First-principles data

TiTa2Si2C5 (P3m1, No. 156); r2SCAN; average volume per atom 12 A^3/atom
ordered Cd0.5Zn0.5Se (Pmc2_1, No. 26); r2SCAN; CBM effective mass 0.11 m₀
Pd2Co3Fe3 (P4mm, No. 99); EAM (force field); modulus of rigidity (Hill average) 52.77 GPa; polycrystalline Young's modulus (Hill) 144.4 GPa; elastic tensor component C11 222.4 GPa; elastic tensor component C12 155.8 GPa; elastic tensor component C13 173.2 GPa; elastic tensor component C33 192.4 GPa
SbB3N4 (Amm2, No. 38); MS2 (remark: doubtful: it includes the strain energy of another functional's geometry); formation energy per atom -0.3 eV atom⁻¹
BiZnNa (P4/nmm, No. 129); r2SCAN; average volume per atom 26 A^3/atom
MnLaOTe2 (C2/m, No. 12); PET-OMat-S (machine-learned potential); bulk modulus B 59 GPa
MgAg2ZrSe4 (I-4), +2.4% biaxial strain in the (001) plane; PBEsol; CBM effective mass 0.69 m₀
Sn2Co3Cr2 (R3m, No. 160); r2SCAN (remark: doubtful: it includes the strain energy of another functional's geometry); formation energy per atom 0.2 eV atom⁻¹